First-principles data

With r²SCAN, we obtain for the (112) face of La₂Pt₄AlSi₃ (lanthanum platinum aluminum silicide) (No. 115) a surface energy per unit area of 1.26 J/m².
Calculations on Zr₂N₂Se (No. 194) with the study of doping limits (r2SCAN, against HSE06's band edges) yield a CBM energy minus n-type Fermi-level pinning energy of -1.42 eV and a p-type dopability limit above the valence band edge of -0.05 eV.
With r²SCAN, we obtain for Sc5Rh2 (P63/mmc) a volume per atom of 20.1 Å³/atom.
With r²SCAN, we obtain for the pyrite CuS₂(100) surface a r²SCAN adsorption energy of O of 1.383 eV, a ΔE_ads(OOH) at the r²SCAN level of 4.39 eV and an atomic oxygen adsorption energy minus OOH adsorption energy from the r²SCAN meta-GGA of -3.01 eV.
With r²SCAN, we obtain for Sn₁₁OsO₂₄ (tin osmium oxide) (No. 47) a maximum magnetic moment on an individual atom of 1.02 Bohr magnetons, a saturation magnetic polarisation J_s of 0.00 T and an energy of the lowest non-ferromagnetic order relative to the ferromagnetic state of -6 meV per magnetic atom.
With r²SCAN, we obtain for ordered Hf₀.₇₅Zr₀.₂₅O₂ (No. 2) (element: Hf) an average screening-induced shift of the hafnium 4f7/2 level of 1.92 eV.
Calculations on the (100) face of Ba₇SrTi₈O₂₄ (barium strontium titanium oxide) (No. 107) with r²SCAN (remark: about 1.0 eV more on a face of like energy) yield an electron affinity (semilocal DFT) of 3.21 eV and an E_vac − E_VBM (semilocal DFT) of 5.49 eV.
Calculations on the Zr₃AsTe₃(101̄0) surface (No. 176) with r²SCAN yield a surface energy per unit area of 0.63 J/m².
With r2SCAN+D4, we obtain for Pt₃Se₄ (platinum selenide) (No. 166) a theoretical density of 10.63 g cm⁻³, an energy relative to competing phases of 26 meV/atom and a D(E_F) of 0.31 per eV per atom.
Calculations on MgZrRu2H6 (Fm-3m) with r²SCAN yield a bulk modulus B of 159 GPa.
Calculations on the (101̄1) face of TlSc₃N₂ (thallium scandium nitride) (No. 194) with r2SCAN+rVV10 yield a surface energy per unit area of 1.68 J/m².
Calculations on the intermetallic Mg₂IrCu₃(011̄5) surface (No. 166) with PBEsol yield a surface energy per unit area of 1.68 J/m².
Calculations on the intermetallic Ta₈W(310) surface (No. 139) with r2SCAN+rVV10 yield a vacuum work function of 4.14 eV.
With r2SCAN+U, we obtain for V₂SiO₅ (No. 70) a net magnetization of 0.00 μB per atom.
Calculations on Ag₇Cd₄NiGe₄S₁₆ (No. 1) with r2SCANh yield a net magnetization of 0.03 μB per atom.
With r²SCAN, we obtain for a neutral W vacancy in Ru2WSi (P4/mmm) (W-rich) a formation energy E_f of 2.22 eV.